Computed values

1. Mg2Ga6N (Fm-3m): DFT-PBEsol crystal density 5.079 g cm⁻³, mean NN distance 2.371 Å, unit-cell edge length a 8.568 Å, average distance from the Ga site to the atoms in its nearest-neighbour shell 2.183 Å